- Ta2Si (I4/mcm): GGA-PBEsol bulk modulus 229 GPa
- ZrRb2ClI4Br (I4mm): r2SCAN+rVV10+SOC (remark: doubtful: the cell and its end members may not have kept one structure) energy of mixing from Rb2ZrClBr5 and Rb2ZrClI5 in the I4mm structure -4.201 meV/atom